Computed values

According to r²SCAN+rVV10, C18H17FN2O (P-1) has a Bader volume averaged over C sites of 10.1 Å^3, a Bader volume averaged over H sites of 6.6 Å^3, a Bader volume averaged over O sites of 14.3 Å^3, a Bader volume averaged over N sites of 12.8 Å^3 and a Bader volume averaged over F sites of 15.5 Å^3. According to DFT-r2SCAN, Sn2Zn3PtRh (P6_3/mmc) has a Bader volume averaged over Rh sites of 18.8 Å^3, a Bader volume averaged over Pt sites of 24.0 Å^3, a Bader volume averaged over Zn sites of 13.6 Å^3 and a Bader volume averaged over Sn sites of 20.4 Å^3. According to DFT-r2SCAN, Hg2Nd (P6/mmm) has a Bader volume averaged over Nd sites of 21.6 Å^3 and a Bader volume averaged over Hg sites of 27.2 Å^3. According to DFT-r2SCAN, Hf2MoFe3 (R-3m) has a Bader volume averaged over Hf sites of 14.6 Å^3, a Bader volume averaged over Mo sites of 18.8 Å^3 and a Bader volume averaged over Fe sites of 14.6 Å^3.